Calculated properties

When an Y2Ni2Al(100) slab (Immm, #71) (d_slab = 8.3 Å) is calculated with PBEsol, the electron work function is 3.63 eV.
We ran PBE on a nanosheet of PdTaNbS6 (Cm, #8) (2 monolayers) and found that its electron work function is 5.68 eV.
When a nanosheet of Hf2TaS2Se4 (Cm, #8) (2 monolayers) is calculated with r2SCAN+rVV10, the electron work function is 5.13 eV.
When a FeSi-type RuSi(001) slab (d_slab = 11.7 Å) is calculated with PBE+D2, the electron work function is 4.61 eV.
We ran r²SCAN on a Hf2Zr2CN3(11-20) slab (R3m, #160) (d_slab = 8.1 Å) and found that its electron work function is 2.96 eV.
When the (10-10) surface of NbCrGe (P-62m) (5.8 Å film) is calculated with revPBE (remark: doubtful), the electron work function is 3.91 eV.
Experimentally, Fe (bcc, Im-3m) has a work function of 4.81 eV (single crystal, (111) face, photoemission). When a Fe(111) slab (Fm-3m, #225) (d_slab = 5.9 Å) is calculated with PBEsol (remark: doubtful), the electron work function is 5.31 eV.
When the (010) surface of Ti2SiGe (C2/m) (9.1 Å film) is calculated with WC, the electron work function is 4.12 eV.
We ran PBEsol on a Si2CGe(11-20) slab (P3m1, #156) (d_slab = 5.2 Å) and found that its electron work function is 4.94 eV.
We ran r²SCAN on a FeTi2S4(001) slab (C2/m, #12) (d_slab = 5.0 Å) (remark: doubtful) and found that its electron work function is 5.20 eV.
We ran PBEsol on a (111)-oriented film of Fe3Pt (~9 Å thick) and found that its electron work function is 4.95 eV.
When a (11-20) film of In2PSb (about 8 Å thick (on the ordered crystal's own axes)) is calculated with r²SCAN, the electron work function is 4.63 eV.
When a Ru3Co4(100) slab (C2/m, #12) (d_slab = 8.2 Å) is calculated with LDA, the electron work function is 5.18 eV.
We ran PBE on a MnP-type PtGe(010) slab (d_slab = 7.5 Å) and found that its electron work function is 4.70 eV.
When the (100) surface of Pd3Ag (I4/mmm) (7.8 Å film) is calculated with PBEsol, the electron work function is 5.12 eV.
We ran PBEsol on the (110) surface of NiAl4 (I4/m) (8.6 Å film) and found that its electron work function is 4.40 eV.
When the neutral Te vacancy (V_Te) in a sheet of HfTe2 (36-atom host supercell) is calculated with PBEsol, the electron work function is 4.65 eV.
When a La2Ni2I(11-20) slab (P-6m2, #187) (d_slab = 8.1 Å) is calculated with LDA, the electron work function is 3.26 eV.
When a (010)-oriented film of TiSi (~9 Å thick, outermost Si replaced by Al) is calculated with LDA, the electron work function is 4.30 eV.
We ran r2SCAN+rVV10 on a LaCu2Ge2(100) slab (I4/mmm, #139) (d_slab = 8.5 Å) and found that its electron work function is 4.05 eV.
When an Ag2Ni3Sn2(001) slab (C2/m, #12) (d_slab = 5.0 Å) is calculated with PBE, the electron work function is 4.12 eV.
We ran PBE on the (111) surface of Zr3Al (Pm-3m) (7.6 Å film) and found that its electron work function is 4.01 eV.
When the (100) surface of Ru3Pt (Imm2) (5.4 Å film) is calculated with LDA, the electron work function is 4.93 eV.
We ran LDA on a HfTa2Si6(001) slab (C222, #21) (d_slab = 19.9 Å) and found that its electron work function is 4.20 eV.